First-principles data

We ran r2SCAN+rVV10 on Ir8Al7Co (space group I4/mmm) (small pair separation) (remark: doubtful) and found that its E_int of the pair (< 0 for attraction) is 0.372 eV.
When Nb3Ga2C (space group P4132) is calculated with r2SCAN, the calculated HOMO-LUMO gap is 0.000 eV.